Calculated properties

Task: estimate the HSE06 hybrid DFT result for a rhombohedral Au2AgZn4(10-11) slab (R-3m, rhombohedral) (11.1 Å thick film).
Answer: average DOS within approximately ±0.2 eV of the Fermi level 0.254 states/eV per atom

Task: estimate the AM05 result for As incorporated on the Se sublattice (site 4 of 4) in monoclinic Mg3Pb4S3Se4 (Cm, monoclinic) (substitution level 1/12) (remark: doubtful).
Answer: total magnetic moment per cell 0.002 μ_B and largest atomic spin magnetic moment 0.000 μ_B

Q: What does GGA-PBEsol give for Sn incorporated on the Mg sublattice (site 1 of 3) in monoclinic Ca6Mg5Al (C2/m, monoclinic) (substitution level 1/10)?
A: The substitution energy E_sub is -1.41 eV.

Q: What does HSE12s give for neutral interstitial Sr in rhombohedral Sr2IrNi (R3m, rhombohedral) (28-atom supercell)?
A: The average DOS within approximately ±0.4 eV of the Fermi level is 0.565 states/eV per atom.